Crystal  Symmetry  Case  Functional  Remark  Absorption onset (α = 1 μm⁻¹) [eV]
Li2BeSiS4  Pc  -  r²SCAN+rVV10 with independent particles and HSE06's gap, where absorption reaches 1 per μm  by direct transitions alone, 0.39 eV above the indirect gap  5.10
PbSrGeO4  P2_12_12_1, no. 19  -  r²SCAN with independent particles and HSE06's gap, where absorption reaches 1 per μm  by direct transitions alone, 0.05 eV above the indirect gap  4.87
Ti2ErNaO6  Pmn2_1, no. 31  gap: HSE06, wavelength: 589, thickness: 500  r²SCAN with independent particles and HSE06's gap, where absorption reaches 1 per μm  by direct transitions alone, 0.09 eV above the indirect gap  4.20
VZrO4  P2/c, no. 13  gap: HSE06, wavelength: 193, thickness: 500  r²SCAN with independent particles and HSE06's gap, where absorption reaches 1 per μm  by direct transitions alone, 0.10 eV above the indirect gap  3.02
Hf2Ba3O7  I4/mmm, no. 139  gap: HSE06, wavelength: 589, thickness: 500  r²SCAN with independent particles and HSE06's gap, where absorption reaches 1 per μm  by direct transitions alone, 0.15 eV above the indirect gap  5.35
Sb3AsS6  Pmc2_1, no. 26  -  r²SCAN+rVV10 with independent particles and HSE06's gap, where absorption reaches 1 per μm  by direct transitions alone, 0.19 eV above the indirect gap  1.64
Al2SiTe  P-3m1, no. 164  -  r²SCAN+rVV10 with independent particles and HSE06's gap, where absorption reaches 1 per μm  by direct transitions alone, 1.19 eV above the indirect gap  1.64
Nb2Ba2O7  Cmcm, no. 63  gap: own, wavelength: 589, thickness: 500  r²SCAN with independent particles and r²SCANh's gap, where absorption reaches 1 per μm  0.46 eV above the gap  4.24
SnGeO4  I4_1md, no. 109  -  r²SCAN with independent particles and HSE06's gap, where absorption reaches 1 per μm  0.76 eV above the gap  3.82
SnZn2O4  R-3, no. 148  -  r²SCAN with independent particles and HSE06's gap, where absorption reaches 1 per μm  0.35 eV above the gap  3.22
Hg2GeO4  Pnma, no. 62  gap: HSE06, wavelength: 589, thickness: 500  r²SCAN with independent particles and HSE06's gap, where absorption reaches 1 per μm  -  1.88
Sb2SeS2  Pnma  -  r²SCAN with independent particles and HSE06's gap, where absorption reaches 1 per μm  by direct transitions alone, 0.23 eV above the indirect gap  0.57
Hf2La2O7 pyrochlore  -  gap: HSE06, wavelength: 589, thickness: 500  r²SCAN with independent particles and HSE06's gap, where absorption reaches 1 per μm  -  6.15
Cd2SiO4  Pnma, no. 62  gap: HSE06, wavelength: 420, thickness: 500  r²SCAN with independent particles and HSE06's gap, where absorption reaches 1 per μm  0.77 eV above the gap  4.19
Mg2Ge2As3P  C2, no. 5  gap: own, wavelength: 800, thickness: 500  r²SCAN with independent particles and r²SCANh's gap, where absorption reaches 1 per μm  -  2.16
perovskite VYO3  Pnma, no. 62  gap: own, wavelength: 1280, thickness: 30  r²SCAN with independent particles and r²SCAN's gap, where absorption reaches 1 per μm  by direct transitions alone, 0.11 eV above the indirect gap  0.37
TeSe2  C2, no. 5  -  r²SCAN with independent particles and HSE06's gap, where absorption reaches 1 per μm  -  0.83
Ga2TeS2  I4_1md, no. 109  -  r²SCAN with independent particles and HSE06's gap, where absorption reaches 1 per μm  by direct transitions alone, 0.15 eV above the indirect gap  3.20
NdSb3Te6  P21/m  -  r²SCAN with independent particles and HSE06's gap, where absorption reaches 1 per μm  by direct transitions alone, 0.24 eV above the indirect gap  0.89
BiAs3Te6  R3m  gap: HSE06, wavelength: 193, thickness: 500  r²SCAN with independent particles and HSE06's gap, where absorption reaches 1 per μm  -  0.46
crednerite MnCuO2  -  gap: HSE06, wavelength: 589, thickness: 100  r²SCAN+U with independent particles and HSE06's gap, where absorption reaches 1 per μm  by direct transitions alone, 0.44 eV above the indirect gap  2.47
Pa2Pb2O7  Cmmm, no. 65  gap: HSE06, wavelength: 589, thickness: 500  r²SCAN with independent particles and HSE06's gap, where absorption reaches 1 per μm  by direct transitions alone, 0.89 eV above the indirect gap  4.10
Ag2HgSiSeS3  Cm  gap: own, wavelength: 589, thickness: 500  r²SCAN with independent particles and r²SCANh's gap, where absorption reaches 1 per μm  by direct transitions alone, 0.27 eV above the indirect gap  1.57
Al2MgGeN4  Pmn2_1, no. 31  gap: HSE06, wavelength: 589, thickness: 500  r²SCAN with independent particles and HSE06's gap, where absorption reaches 1 per μm  -  4.92
Mn5O8  C2/m, no. 12  -  r²SCAN+U with independent particles and r²SCAN+U's gap, where absorption reaches 1 per μm  -  1.59
cubic ZrBaO3  -  -  r²SCAN with independent particles and HSE06's gap, where absorption reaches 1 per μm  by direct transitions alone, 0.31 eV above the indirect gap  5.00
CaVO2  R-3m  -  r²SCAN+U with independent particles and r²SCAN+U's gap, where absorption reaches 1 per μm  by direct transitions alone, 0.10 eV above the indirect gap  2.65
Cu2VO3(AsO4)  Cm  -  r²SCAN+U with independent particles and r²SCAN+U's gap, where absorption reaches 1 per μm  by direct transitions alone, 0.19 eV above the indirect gap  2.35
rocksalt MgS  -  -  r²SCAN with independent particles and HSE06's gap, where absorption reaches 1 per μm  by direct transitions alone, 1.05 eV above the indirect gap  4.85
AlYCO  P6_3mc, no. 186  -  r²SCAN with independent particles and HSE06's gap, where absorption reaches 1 per μm  by direct transitions alone, 0.92 eV above the indirect gap  3.15
V2FeO6  C2/c, no. 15  -  r²SCAN+U with independent particles and r²SCAN+U's gap, where absorption reaches 1 per μm  by direct transitions alone, 0.06 eV above the indirect gap  1.36
Al2SbAs  I-42d, no. 122  -  r²SCAN+rVV10 with independent particles and HSE06's gap, where absorption reaches 1 per μm  0.81 eV above the gap  2.64